Simulation summary

- low-density a-InGaZnO<sub>4</sub> model with ρ = 5.24 g·cm⁻³, O atom (bonded to 3 In at 2.05 to 2.18 Å), no defects, quench #3: r²SCAN with semicore states (remark: such values missed their lab check; a learned potential made the glass) quadrupole coupling C_Q of ¹⁷O 3.00 MHz